DFT results

4-atom Mg nanocluster on the clean (101̄0) face of wurtzite-type ZnO, lowest form found, unreacted with the surface
functional: rev-vdW-DF2
remark: the same calculation in r2SCAN+rVV10 missed its lab check; a larger cell may hold a lower, longer shape; rests on an intact structure that is metastable against reacting with the surface; the flat form isn't level
energy to remove one atom from the cluster as an isolated adatom: -0.61 eV